{"formula": "tetragonal vanadium diselenide", "sg": "P42/mnm, No. 136", "xc": "PBEsol+SOC", "calculated band gap [eV]": 0.00}
{"formula": "Cs2K2CdAsP", "sg": "R-3m", "case": "R-3m order with 100% unlike pairs", "xc": "PET-OMAD-S (machine-learned potential)", "shear modulus (Hill average) [GPa]": 5.56, "Young's modulus (Hill average) [GPa]": 14.81, "highest zone-centre vibration of the computed cell [cm⁻¹]": 348.0, "energy relative to the R3m order [meV/atom]": -0.162, "Poisson's ratio (Hill average)": 0.331, "longitudinal speed of sound in a polycrystal [km/s]": 2.584}
{"formula": "orthorhombic BaBi2", "sg": "Cmcm, No. 63", "xc": "DFT (PBEsol)", "volume [Å³/atom]": 35.3}
{"formula": "monoclinic HfTa2CrC4", "sg": "C2/m, No. 12", "xc": "MACE-MPA-0 (machine-learned potential)", "remark": "without LO-TO splitting", "top optical phonon [cm-1]": 712}
{"formula": "trigonal Mn2Ni3Zn", "sg": "P-3m1, No. 164", "xc": "PBEsol+DMFT", "largest lasting moment of a d shell in the paramagnet [μB]": 3.606, "largest instantaneous moment of a d shell [μB]": 3.742}
{"formula": "LaLuSe3", "sg": "Pnma", "xc": "r²SCAN+D4", "calculated smallest direct gap [eV]": 2.252}
{"formula": "orthorhombic NiSbO2", "sg": "C2221, No. 20", "case": "antiferromagnetic order between adjacent (001) planes", "xc": "hybrid DFT (HSE06)", "net moment [μB/atom]": 0.00}
{"formula": "tetragonal MgCdHg2Te4", "sg": "I-42m, No. 121", "xc": "DFT (PBEsol)", "lowest optical phonon at the zone centre (negative if imaginary) [cm⁻¹]": 23.82}
{"formula": "hexagonal Ti2GeN", "sg": "P63/mmc, No. 194", "xc": "RPA@PBEsol", "remark": "doubtful: it includes the strain energy of another functional's geometry", "energy of formation [eV/atom]": -1.20}
{"formula": "tetragonal Mg2La2Sb2N", "sg": "I4/mmm, No. 139", "xc": "DFT (r2SCAN)", "volume [Å³/atom]": 24.2}
{"formula": "tetragonal carbon disulfide", "sg": "P42/mnm, No. 136", "case": "at 1.5 GPa", "xc": "DD-r²SCANH", "calculated band gap [eV]": 4.62}
{"formula": "rhombohedral W3VCrN5", "sg": "R3m, No. 160", "case": "at the lattice parameters of Nb3VCrN5", "xc": "hybrid DFT (HSE06)", "calculated band gap [eV]": 0.00}